As measured, unstrained SnO (P4/nmm) has a smallest direct gap of 2.5 eV. HISS gives SnO [Pmn21] (+0.75% shear strain between [100] and [010]) a calculated lowest direct band-gap energy E$_{dir}$ of 3.091 eV.
r2SCAN meta-GGA gives Al$_{2}$GaN$_{2}$P [Cm] a calculated lowest direct band-gap energy E$_{dir}$ of 0.493 eV.